First-principles data

- MgSc₃Ir₂ (110) surface in P4/mmm, 6.6-Å-thick slab: rev-vdW-DF2 work function 3.85 eV
- InSe₃ in P1, 2D slab, 1 monolayer: r²SCAN+D3(BJ)-ATM (remark: doubtful) ionization potential 5.29 eV